DFT results

Au2ZnGeSe4 (Pmn21)
functional: r2SCAN meta-GGA
cell volume per atom: 25.1 Å3/atom